{"formula": "Si impurity replacing Hf at the 180° DW on (010) in the polar o-phase (Pca2_1) of HfO2", "case": "with the tetragonal pattern reversed and the polar layers in register, which is locally Pbca, charge 0, defect at (0, 0, 0) of the non-polar parent's cell, one defect per 53 Å² of wall", "xc": "r2SCAN+rVV10", "shortest bond of Si (at its best place at the wall) [Å]": 1.68, "Bader charge of Si (at its best place at the wall) [e]": 3.27, "shortest bond of Si (in its preferred domain) [Å]": 1.68, "Bader charge of Si (in its preferred domain) [e]": 3.27}
{"formula": "Si impurity replacing Hf at the 180° DW on (010) in the polar o-phase (Pca2_1) of Hf0.5Zr0.5O2", "case": "with the tetragonal pattern kept and the polar layers in register, cations ordered in planes that alternate along c, charge 0, defect at (0, 0, 0) of the non-polar parent's cell, one defect per 53 Å² of wall", "xc": "r2SCAN+rVV10", "shortest bond of Si (at its best place at the wall) [Å]": 1.67, "Bader charge of Si (at its best place at the wall) [e]": 3.30, "shortest bond of Si (in its preferred domain) [Å]": 1.67, "Bader charge of Si (in its preferred domain) [e]": 3.30}